GGA-PBEsol predicts that the band of the O-H stretch of weakly hydrogen-bonded OH bonded to Si (one mode per cell) at the reacting site before the step O-Ru(EtCp)* + N2H4 → O-Ru(NHNH2)* + EtCpH (earlier: Ru(EtCp)(dmpd) binds at O-H and loses dmpd as Hdmpd; dmpd = 2,4-dimethylpentadienyl) on hydroxylated α-cristobalite SiO2(101) (single silanols, 4.9 OH/nm²) (1.6 nm² supercell) (remark: not checked against measurements; another conformer than in r2SCAN+rVV10) has an infrared intensity (per cell, field normal to the surface) of 8.0 km/mol.